{"compound": "ordered Sn₀.₂₅Si₀.₇₅SbS", "space_group": "P1", "method": "PBEsol+D3", "remark": "doubtful: the gap is so narrow that the bands may be inverted", "hole mass (harmonic mean over directions) [m_e]": 0.638}
{"compound": "PbSnS2", "space_group": "Amm2", "system": "+2% biaxial strain in the (001) plane, other dimensions held", "method": "HISS", "remark": "doubtful: the k-points may have missed a band edge, or a crossing of bands", "mean electron mass [electron masses]": 0.22}
{"compound": "KB2BiO6", "space_group": "R-3", "method": "TASK", "remark": "doubtful", "hole mass (harmonic mean over directions) [m_e]": 3.778}
{"compound": "Cd4Hg2SeSTe4", "space_group": "C222", "system": "+0.5% biaxial strain in the (001) plane", "method": "r²SCAN", "energy relative to the unstrained cell [meV/atom]": 0.162, "mean in-plane stress, positive in tension [GPa]": 0.202}
{"compound": "Ga₃Mg", "space_group": "Pm3̄m", "method": "GGA-PBEsol", "volume [Å³ per atom]": 17.8}
{"compound": "PdAu₄FeSb", "space_group": "P4/mmm", "method": "PBEsol+DMFT", "remark": "not the ground state", "largest lasting moment of a d shell in the paramagnet [μB]": 2.862, "largest instantaneous moment of a d shell [μB]": 2.931}
{"compound": "C₃H₆N₈", "space_group": "P1̄", "system": "-1% biaxial strain parallel to (001)", "method": "HSE06+D3(BJ)", "calculated smallest direct gap [eV]": 5.243, "hole mass (harmonic mean over directions) [m_e]": 2.509}
{"compound": "TaPd7", "space_group": "Fm-3m", "method": "PBEsol+DMFT", "largest lasting moment of a d shell in the paramagnet [μB]": 0.052, "largest instantaneous moment of a d shell [μB]": 0.718, "mass enhancement of the quasiparticles": 1.064}
{"compound": "V₃Te₄Se₂", "space_group": "P3m1", "method": "PBEsol+DMFT", "largest lasting moment of a d shell in the paramagnet [μB]": 0.889, "largest instantaneous moment of a d shell [μB]": 2.038, "mass enhancement of the quasiparticles": 1.928}
{"compound": "CTe₂", "space_group": "Pbcn", "method": "TASK", "remark": "doubtful", "hole mass (harmonic mean over directions) [m_e]": 0.572}
{"compound": "Cu₂MnMgN", "space_group": "P4/mmm", "method": "HSE", "remark": "not the ground state", "net moment [μB per atom]": 0.62}
{"compound": "Zn₉Mn₃Y", "space_group": "C2/m", "method": "r²SCAN", "remark": "not the ground state", "density of states within about 0.4 eV of the Fermi level [states/eV per atom]": 0.487, "spin polarisation near the Fermi level [%]": -19.84, "largest spin moment on one atom [μB]": 3.812}
{"compound": "SnZnAg₂S₃Te", "space_group": "Cm", "system": "Cm ordered phase, 50% dissimilar pairs", "method": "PET-OMat-S (machine-learned potential)", "energy relative to the Cm order with 100% unlike pairs [meV/atom]": 33.34}
{"compound": "Sn₆GeSi₅", "space_group": "P3m1", "method": "SOGGA", "energy of formation [eV per atom]": 0.14}
{"compound": "C₆F₁₅P", "space_group": "R3̄", "system": "under 3 GPa", "method": "MGGAC", "calculated band gap [eV]": 5.58}
{"compound": "AgCaSb", "space_group": "Pnma", "system": "+0.5% biaxial strain parallel to (001)", "method": "PET-OMAD-S (machine-learned potential)", "energy relative to the unstrained cell [meV/atom]": 0.305, "mean in-plane stress, positive in tension [GPa]": 0.398}
{"compound": "Sn₂InAu₃", "space_group": "P6/mmm", "method": "MACE-MPA-0 (machine-learned potential)", "remark": "doubtful: it relaxed to a cell whose proportions differ from the given one's by over 8%", "volume [Å³ per atom]": 25.2}
{"compound": "AsTe₂", "space_group": "P3̄m1", "method": "AM05", "volume [Å³ per atom]": 27.1}
{"compound": "ordered Ti₀.₅Zr₀.₅SSe", "space_group": "P3̄m1", "method": "r2SCAN+D3(BJ)", "density [g/cm³]": 4.484, "mean distance to the nearest neighbour [Å]": 2.535, "lattice constant a [Å]": 3.611, "lattice constant c [Å]": 23.68, "mean distance from the Zr site to its 6 nearest neighbours [Å]": 2.602}
{"compound": "TaMnPd2", "space_group": "I4/mmm", "method": "r²SCAN", "remark": "not the ground state", "net moment [μB per atom]": 0.79}
{"compound": "MnP-type MoAs", "system": "shear strain of +2.25% between the [001] and [010] directions", "method": "DFT-LDA", "density of states within about 0.2 eV of the Fermi level [states/eV per atom]": 0.611}
{"compound": "RuVTi₂N₄", "space_group": "P6̄m2", "method": "HSE03", "density of states within about 0.2 eV of the Fermi level [states/eV per atom]": 0.245}
{"compound": "C₃H₅NTe₂", "space_group": "P1̄", "method": "r2SCAN+D3(BJ)", "remark": "doubtful", "hole mass (harmonic mean over directions) [m_e]": 2.213}
{"compound": "δ′-NbN", "system": "uniaxial strain ε = +3% along [112̄0]", "method": "optPBE-vdW", "density of states within about 0.2 eV of the Fermi level [states/eV per atom]": 0.217, "mean Fermi velocity [10⁵ m/s]": 4.410, "energy relative to the unstrained cell [meV/atom]": 13.49, "uniaxial stress, positive in tension [GPa]": 13.34}